Simulation summary

formula; symmetry; functional; remark; Cdl (RPBE) [μF/cm²]; PZC (RPBE) [V]
NiAuIn2; #164; RPBE; on (10−10); 18.6; -0.91
PdAsS; P213; RPBE; on (100); 13.0; 0.17
Pd3Au5; #65; RPBE; on (221); 14.1; 0.41
Pd4Ge; #2; RPBE; on (1−11); 15.6; 0.06
Ni2CuB; #12; RPBE; on (001); 18.1; -0.27
PdAuSn2; #164; RPBE; on (10−10); 21.1; -0.53
Cu2Ag; #139; RPBE; on (001); 17.2; -0.60
L12 Pd3Au; -; RPBE; on (111); 14.3; 0.43
Pd2Au3In3; #189; RPBE; on (11−21); 17.2; -0.38
ullmannite-type PdSbS; P213; RPBE; on (100); 13.9; -0.05
BiTe; P-3m1; RPBE; on (0001); 8.8; -0.32
Ni3RhGe4; #11; RPBE; on (012); 16.1; -0.21
Sn3Se4; #166; RPBE; on (0001); 13.1; 0.25
PdAu; #166; RPBE; on (01−12); 13.8; 0.46
Cu5Au3; #65; RPBE; on (221); 15.8; 0.00
Ni2B; #140; RPBE; on (211); 14.8; 0.27
Ag4ZnGa; #62; RPBE; on (001); 15.8; -0.49
PdAu3; #139; RPBE; on (112); 13.5; 0.38
PtAg2Se; Cmcm; RPBE; on (010); 9.4; -0.42
RuB2; #59; RPBE; on (110); 14.8; 0.42
Bi3S4; #166; RPBE; on (0001); 12.4; -0.26
Ru5CuAl6; #71; RPBE; on (123); 17.6; -0.15
In2SbTe3; Immm; RPBE; on (105); 15.1; -0.47